DFT results

We ran PW91 on the As3 B1 In2 (100) surface (Imm2, no. 44) (9.8 Å thick film) and found that its surface energy is 0.34 J/m².
When a neutral K vacancy in KSb2 (Fd-3m) (24-atom cell) is calculated with r2SCAN+rVV10 (remark: doubtful: the k-mesh, or the interpolation on it, may be too coarse), the density of states within about 0.4 eV of the Fermi level is 0.257 states/eV per atom.
We ran PET-OMAD-S (machine-learned potential) on MoRuN2 (P63/mmc) and found that its volume is 9.7 Å³ per atom.
When the Ga1 P1 (110) surface (3.8 Å thick film) is calculated with PBE+D3(BJ), the ionization potential is 5.50 eV. When it is measured, the ionisation energy is 5.98 eV (single crystal, (110) face, 1x1 surface).
We ran PBE0@PBE on ordered Hg₀.₅Zn₀.₅F₂ (Cmmm, no. 65) and found that its computed band gap is 4.29 eV.
When a Ga atom occupying a Si lattice site (Ga_{Si}) (site 3 of 6) in C1 Ge5 Si6 (Cm, no. 8) (site fraction 1/18) is calculated with LDA, the density of states within about 0.4 eV of the Fermi level is 0.116 states/eV per atom.
When the rock-salt TaC (110) surface (Fm-3m, no. 225) (7.9 Å thick film) is calculated with GGA-PBEsol, the surface energy is 3.67 J/m². When TaC (phase not stated) is measured, the mean surface energy is 1.29 J/m² (1373 K).
We ran HSE06@PBE on the rock-salt LiCl (110) surface (Fm-3m, no. 225) (9.1 Å thick film) and found that its computed smallest direct gap is 6.271 eV. Experiment gives bulk LiCl (Fm-3m) a band gap of 9.5 eV (approximate, exciton absorption not clearly separated, optical absorption).
We ran GGA-PBEsol on the Ba1 Si1 (100) surface (Cmcm, no. 63) (5.0 Å thick film) and found that its mean distance to the nearest neighbour is 2.766 Å, its distance between the film's outermost nuclei is 3.295 Å and its shortest distance between two atoms is 2.401 Å.
We ran GGA-PBEsol on Co2 Fe1 Ni4 (R-3m, no. 166) and found that its density of states within about 0.2 eV of the Fermi level is 1.081 states/eV per atom, its spin polarisation near the Fermi level is -66.56 % and its largest spin moment on one atom is 2.412 μB.
We ran GGA-PBEsol on ordered CdSe₀.₅S₀.₅ (P-4m2, no. 115) and found that its density is 5.266 g/cm³, its mean distance to the nearest neighbour is 2.561 Å, its mean distance from S to its 4 nearest neighbours is 2.540 Å and its mean distance from Se to its 4 nearest neighbours is 2.624 Å.
When the (100) surface of Al3NAs2 (I-4m2) (3.8 Å film) is calculated with GGA-PBE, the ionization potential is 4.88 eV.
We ran GGA-PBE on the (110) surface of BeZnSe2 (I-42d) (7.8 Å film) and found that its mean distance to the nearest neighbour is 2.259 Å, its distance between the film's outermost nuclei is 6.354 Å and its shortest distance between two atoms is 2.165 Å.
We ran LDA+U on Ge1 Hf1 O8 Ti1 Zr1 (P2, no. 3) and found that its mean electron effective mass is 1.09 electron masses.
When TaWC (P3m1) is calculated with GGA-PBEsol, the density of states within about 0.2 eV of the Fermi level is 0.327 states/eV per atom and the mean Fermi velocity is 6.725 10⁵ m/s.
When Nb2 Ta2 W1 (Fmm2, no. 42) is calculated with GGA-PBE, the density of states within about 0.4 eV of the Fermi level is 1.097 states/eV per atom.